With ωB97M-V/C-PCM//B3LYP-D4 with no outer waters, we obtain for the reaction of [SiF₃(OH)₂]⁻ with HF in water to give [SiF₄(OH)]⁻ and H₂O (remark: not checked against measurements, and ωB97M-V/SMD's mean absolute error on binding constants is 8.1 log units) a log_10 K (25 °C) of 6.6. Calculations on the reaction [C2H5O]* + HfCl4 → Cl* + [C2H5O]HfCl3 at a full inhibitor layer of ethanol (bound by EtOH → C2H5O* + H*; 5.1 per nm²) on bare TiSi₂(001) in the C54 phase (A = 1.57 nm², P = 10 Pa) with transition-state theory on rev-vdW-DF2//r2SCAN+rVV10 (remark: not checked against measurements; the slab has a lower form; with estimated vibrations) yield an Ea(from adsorbed state, 250 °C) in the Arrhenius rate law of 0.84 eV, a log10 of the first-order rate constant for reaction of the adsorbed species, in s⁻¹, at 250 °C of 3.9, a log10 of the reverse rate constant in s⁻¹ at 250 °C of 12.5 and a log10 of the reaction probability at 250 °C of -10.7. With B2GP-PLYP-D3(BJ)//ωB97X-D3(BJ), we obtain for gaseous NiO2⁻ (quartet, anion of: nickel dioxide) (remark: the doublet is spin-contaminated, so the true gap may differ much; a ground state's spin is unsure) a change in electronic energy from quartet to doublet of 0.68 eV. With RPBE, we obtain for Mg_{Ru} in B2 AlRu [Pm3̄m] (remark: not checked against measurements) an isotropic elastic dipole (positive for lattice expansion) of 7.5 eV. With r2SCAN, we obtain for Si3N4 [P63/m] (β-Si3N4-type structure, in biaxial tension in (11-20), equal strains in the plane, free along its normal) a strain energy at 0.8% biaxial strain of 2.1 meV atom⁻¹, a strain energy at 2% biaxial strain of 12.8 meV atom⁻¹, a strain energy at 4% biaxial strain of 49.5 meV atom⁻¹, a strain energy at 6% biaxial strain of 107.8 meV atom⁻¹, a strain energy at 8% biaxial strain of 184.9 meV atom⁻¹ and a strain energy at 10% biaxial strain of 278.3 meV atom⁻¹. Calculations on a Si atom (bonded to 2 Si at 2.34 Å and 2 Ge at 2.38 to 2.39 Å; 3.3 Å from the defect's centre; 7.2 Å into the Si0.75Ge0.25 from the Si0.75Ge0.25/SiO2 interface at the channel's upper face) at interstitial H (charge +1; 6.6 Å into the Si0.75Ge0.25 from the Si0.75Ge0.25/SiO2 interface at the channel's lower face) in a stack of HfO₂/SiO₂ on strained Si₀.₇₅Ge₀.₂₅(001) lattice-matched in plane to Si with r2SCAN ΔSCF on HSE06 geometries (remark: atoms' shifts narrowly missed their lab check; one small model of the interface; the alloy is an ordered stand-in; the frozen core made Si's shifts 12% too large in test molecules) yield a Si 2p CLS vs. the mean BE in the defect-free Si₀.₇₅Ge₀.₂₅ interior of 0.37 eV. With scalar-relativistic PBE0, we obtain for a single gas-phase pair of neutral Te and Pb atoms (head-on approach along the lowest potential curve found, at the stated c.m. energy) (remark: not checked against measurements) a minimum interatomic separation R_min in a collision at 300 eV of 1.049 Å, a minimum interatomic separation R_min in a collision at 1000 eV of 0.786 Å and a minimum interatomic separation R_min in a collision at 3000 eV of 0.576 Å. Calculations on the reaction Ru(tmm)(CO)3 → Ru(tmm)(CO)2* + CO (Ru(tmm)(CO)3 = tricarbonyl(trimethylenemethane)ruthenium) at a full inhibitor layer of acetylacetone (enol) (bound by Hacac + OH* → C5H7O2* + H2O; 3.1 per nm²) on amorphous Ta2O5 with 4.7 OH per nm² (1.27 nm² cell) with HSE06-D3(BJ)//r2SCAN+rVV10 (remark: not checked against measurements; one patch of a glass that a learned potential made; the slab has a lower form) yield a reaction energy with the products still adsorbed, referenced to the separated reactants of 0.80 eV and an E(separated products) − E(separated reactants) of 0.88 eV. Calculations on an O atom (in C5H3F6O2; bonded to C, and to Si of the surface; accepting an H bond from O) of reacted hexafluoroacetylacetone (enol) (turned into C5H3F6O2 (with H from the slab, on Si)) on Si(111), with one H on each top Si atom (coverage 0.87 per nm²) with r2SCAN on r2SCAN+rVV10 geometries (remark: other products may be lower) yield a net Bader charge of the oxygen atom in the ground state of -1.38 e, a Bader charge of O with the core hole (hole charge included) of -0.82 e and an adsorbate Bader electron gain in the core-hole state (overstates charge transfer) of 0.19. Calculations on Mg-doped wurtzite ZnO with Mg on 66.7% of cation sites ((0001) thin film under +1% biaxial strain, one quasirandom Mg₃₂Zn₁₆O₄₈ supercell) with PBEsol (remark: not checked against measurements) yield a unit-cell edge length a of 3.300 Å and a c lattice parameter of 5.055 Å. With r2SCAN, we obtain for a Zn atom (neighbours O at 2.01, 2.01, 2.09, 2.10 and 2.21 Å; nearest metal Ga at 2.88 Å; 2.74 Å from the defect) at an O vacancy (charge +2; the missing O was bonded to 2 In and 1 Zn; nearest metals In at 2.2 Å, In at 2.5 Å, Zn at 2.7 Å, Ga at 3.4 Å and Ga at 3.5 Å) in amorphous oxide with a metal composition of In:Ga:Zn = 1:3:2 (remark: not checked against measurements; a learned potential made the glass; includes a lasting rearrangement of the glass; without the cell's charged background, about 0.2 eV higher per unit of positive charge; with the core hole its sign may differ) a Zn 1s binding energy shift in the initial-state approximation, relative to the Zn mean in the pristine film of 0.27 eV and an initial-state Zn 1s core-level shift (CLS) from the same atom's binding energy in the pristine structure of 0.67 eV. With HSE06 on r2SCAN geometries, we obtain for a Ga atom (bonded to 4 O; 3.82 Å from the defect) at an O vacancy (charge +2; the missing O was bonded to 1 Ga and 2 Zn; nearest metals Zn at 2.3 Å, Ga at 2.3 Å, Ga at 3.0 Å, Zn at 3.2 Å and Ga at 3.8 Å) in low-density amorphous structure of InGaZnO₄ at 5.53 grams per cubic centimetre (remark: such values missed their lab check; a learned potential made the glass; includes a lasting rearrangement of the glass) a ⁷¹Ga quadrupolar coupling constant C_Q of -21.4 MHz.